First-principles data

PBEsol on rescaled r²SCAN geometries run on added boron atom in amorphous WN, in one cell, at the highest saddle of the easiest endless path, with nearby atoms N 1.48, N 1.50, W 2.14, W 2.31, W 2.60 Å away, without zero-point energy (remark: not checked against measurements; for H in metallic glasses such barriers are mostly above the measured ones; a learned potential made the glass) finished: activation energy of permeation (per atom, from α-rhombohedral B) = 2.12 eV